DFT results

ScFe2Al2O7 (C2/c)
functional: PBE+U
lattice parameter a: 12.86 Å
cell parameter along the b axis: 9.011 Å
c lattice constant: 5.537 Å
∠(a, c) of the conventional cell: 104.2 deg

GeSiO4 (Cmmm), +2% strain applied along the [010] axis
functional: PBE
lattice parameter a: 6.143 Å
cell parameter along the b axis: 6.326 Å
c lattice constant: 2.786 Å
density ρ: 5.053 g/cm3
mean NN distance: 1.827 Å
shortest bond length from Si to its first coordination sphere: 1.811 Å

HfSiC2 (P63mc), +1% (0001) biaxial strain
functional: PBE
lattice parameter a: 3.342 Å
c lattice constant: 11.12 Å
density ρ: 7.119 g/cm3
mean NN distance: 1.982 Å
shortest bond length from C to its first coordination sphere: 1.900 Å
first-shell C bond distance (max.): 2.216 Å

Sr2ZrNbO6 (P4/mmm)
functional: PBE
lattice parameter a: 4.116 Å
c lattice constant: 8.249 Å
density ρ: 5.411 g/cm3
mean NN distance: 2.215 Å
shortest bond length from Sr to its first coordination sphere: 2.902 Å
first-shell Sr bond distance (max.): 2.925 Å